According to TASK, interstitial Ag near the interface of amorphous HfO2 on amorphous In3GaZn2O8 (0.5 Å into the amorphous In3GaZn2O8 from interface 2, bonded to 4 O at charge +3, bonded to 3 O + 1 Zn at charge +1) (remark: one site in one model; one charge is only metastable; the glass itself may hold the carrier; includes a wider rearrangement of the stack; the same calculation in HSE06 missed its lab check) has an ε(+3/+2) − E<sub>VBM</sub>, a-In<sub>3</sub>GaZn<sub>2</sub>O<sub>8</sub> of -0.02 eV.
According to r²SCAN, oxygen vacancy near the a-Al<sub>2</sub>O<sub>3</sub>/a-In<sub>3</sub>GaZn<sub>2</sub>O<sub>8</sub> interface (distance from interface 2 into the amorphous In<sub>3</sub>GaZn<sub>2</sub>O<sub>8</sub>: 0.6 Å) (remark: one site in one model; one charge is only metastable; the glass itself may hold the carrier; the same calculation in HSE06 missed its lab check) has an ε(+1/0) − E<sub>VBM</sub>, a-In<sub>3</sub>GaZn<sub>2</sub>O<sub>8</sub> of 1.42 eV.